{"formula": "C11H19Cl2NO3RuS2", "sg": "P-1", "xc": "r²SCAN+rVV10 shifted to the HSE06 gap", "refractive index n (λ → ∞)": 1.82, "high-frequency dielectric constant ε_∞": 3.33, "refractive index at 589 nm": 1.98, "birefringence in the long-wavelength limit": 0.267, "589 nm birefringence": 0.555, "direct-transition absorption onset at α = 1 × 10⁴ cm⁻¹ [eV]": 2.27}